{"compound": "AlN (aluminum nitride)", "system": "magnesium incorporated on the aluminum sublattice adjacent to a missing nitrogen atom, charge +1, spin 1/2, about Cs symmetry, nucleus: Al with 3 N at 1.83 to 1.85 Å, with the most spin, mean of 2 alike", "method": "PBEsol on HSE06 geometries", "remark": "the isotropic part lacks core polarization", "²⁷Al isotropic hyperfine coupling constant [MHz]": 70.8, "axial part b of the aluminum-27 hyperfine interaction (A∥ = A_iso + 2b) [MHz]": 13.2}